Calculated properties

ZrS (zirconium monosulfide) [P4/nmm, no. 129] by r2SCAN → electronic density of states near the Fermi level (within about 0.2 eV) 0.656 states/eV per atom, Fermi-surface average of vF 4.728 10⁵ m/s
Pd5Cu3 [P4/mmm] by LDA → electronic density of states near the Fermi level (within about 0.2 eV) 1.153 states/eV per atom
NbAgSi2 [P4/nmm, no. 129] by LDA → electronic density of states near the Fermi level (within about 0.2 eV) 0.253 states/eV per atom
SnPt2S2Se4 [P3m1] by OFR2 → electronic density of states near the Fermi level (within about 0.2 eV) 0.095 states/eV per atom
TaWV2C4 [C2/m, no. 12] by PBEsol (remark: doubtful: the average over energy may be far from the value at the Fermi level itself, and can even change the other way) → electronic density of states near the Fermi level (within about 0.2 eV) 0.434 states/eV per atom
Pt2Si3 [P6_3/mmc, no. 194], at 4 GPa by LAK → electronic density of states near the Fermi level (within about 0.2 eV) 0.236 states/eV per atom
Cr8Ru [I4/mmm], +3% biaxial strain in the (001) plane by r2SCAN → electronic density of states near the Fermi level (within about 0.2 eV) 0.932 states/eV per atom, E(ε) − E(0) 35.52 meV atom⁻¹, average in-plane stress (σxx + σyy)/2 (tensile > 0) 15.42 GPa
Sn2Pb5Si [Pmm2] by vdW-DF2 → electronic density of states near the Fermi level (within about 0.2 eV) 0.325 states/eV per atom
PbO2 (lead(IV) oxide) [I4_1/amd, no. 141], +1% biaxial strain in the (100) plane by WC → electronic density of states near the Fermi level (within about 0.2 eV) 0.609 states/eV per atom, E(ε) − E(0) 1.990 meV atom⁻¹, average in-plane stress (σxx + σyy)/2 (tensile > 0) 1.702 GPa
ordered CaIn3Si0.5Ge0.5 [Amm2, no. 38] by HSE06 → electronic density of states near the Fermi level (within about 0.2 eV) 0.271 states/eV per atom
NaCl-type gallium(II) telluride, at 4 GPa by WC → electronic density of states near the Fermi level (within about 0.2 eV) 0.371 states/eV per atom, Fermi-surface average of vF 12.18 10⁵ m/s
Ag7Co3 [C2/m, no. 12] by HSE06 → electronic density of states near the Fermi level (within about 0.2 eV) 0.268 states/eV per atom, spin polarization near EF -18.03 %, largest single-site spin moment (m_max) 2.224 Bohr magnetons
Ta6FeBi2 [P-62m, no. 189] by HSE06 → electronic density of states near the Fermi level (within about 0.2 eV) 0.477 states/eV per atom
Sb4GaP3As2 [Cm, no. 8], on the lattice of In4GaP3As2 by PBEsol → electronic density of states near the Fermi level (within about 0.2 eV) 0.257 states/eV per atom
CuInSn2O6 [R3, no. 146] by r2SCAN → electronic density of states near the Fermi level (within about 0.2 eV) 0.739 states/eV per atom
PdPt4 [C2/m, no. 12], at 12 GPa by r2SCAN → electronic density of states near the Fermi level (within about 0.2 eV) 1.693 states/eV per atom
Mo3Se4 [R-3m, no. 166] by rVV10 (remark: not the ground state) → electronic density of states near the Fermi level (within about 0.2 eV) 0.476 states/eV per atom, spin polarization near EF -57.48 %, VRH shear modulus G 21.71 GPa, Young's modulus (Voigt–Reuss–Hill average) 57.31 GPa, stiffness matrix element C11 94.09 GPa, stiffness matrix element C12 34.57 GPa
1T-niobium disulphide, at 1.5 GPa by LDA → electronic density of states near the Fermi level (within about 0.2 eV) 0.503 states/eV per atom, Fermi-surface average of vF 5.231 10⁵ m/s
NbRu8 [I4/mmm, no. 139] by mBEEF → electronic density of states near the Fermi level (within about 0.2 eV) 1.097 states/eV per atom
NiAgCu5 [R3m, no. 160] by HSE06 → electronic density of states near the Fermi level (within about 0.2 eV) 0.321 states/eV per atom
PtNi2In [I-4m2, no. 119] by PBEsol → electronic density of states near the Fermi level (within about 0.2 eV) 1.264 states/eV per atom, Fermi-surface average of vF 2.342 10⁵ m/s
WPd4 [R-3m, no. 166] by LDA → electronic density of states near the Fermi level (within about 0.2 eV) 1.133 states/eV per atom
Ni3P2 [P-4m2] by MS0 → electronic density of states near the Fermi level (within about 0.2 eV) 0.676 states/eV per atom
KCd2Ge2As3 [R-3m] by r2SCAN → electronic density of states near the Fermi level (within about 0.2 eV) 0.249 states/eV per atom
GdTe2 (gadolinium ditelluride) [P4/nmm, no. 129] by PBEsol+SOC (remark: doubtful) → electronic density of states near the Fermi level (within about 0.2 eV) 0.816 states/eV per atom
SrMoO3 (strontium molybdenum trioxide) [Imma, no. 74] by rev-vdW-DF2 (remark: doubtful) → electronic density of states near the Fermi level (within about 0.2 eV) 0.395 states/eV per atom
MgLa3N [Pmmm, no. 47] by r²SCAN+SOC → electronic density of states near the Fermi level (within about 0.2 eV) 0.974 states/eV per atom
Ba2RuZnO6 [Fm-3m] by r2SCAN (remark: not the ground state) → electronic density of states near the Fermi level (within about 0.2 eV) 0.503 states/eV per atom, spin polarization near EF 100 %, largest single-site spin moment (m_max) 1.189 Bohr magnetons
Cu2Te (cuprous telluride) [Cmcm, no. 63] by r²SCAN+rVV10+SOC → electronic density of states near the Fermi level (within about 0.2 eV) 0.411 states/eV per atom, relative energy vs. the C2/m polymorph 77.74 meV atom⁻¹
Pb4S3 [R-3m, no. 166] by HSE06 → electronic density of states near the Fermi level (within about 0.2 eV) 0.299 states/eV per atom
CrCoPt2 [P4/mmm, no. 123], +4.5% biaxial strain in the (001) plane by r²SCAN+SOC → electronic density of states near the Fermi level (within about 0.2 eV) 1.202 states/eV per atom, largest single-site spin moment (m_max) 3.089 Bohr magnetons, largest orbital moment magnitude on any atom 0.069 Bohr magnetons
Mo4Cu3 [Fmmm, no. 69] by HSE06 → electronic density of states near the Fermi level (within about 0.2 eV) 0.563 states/eV per atom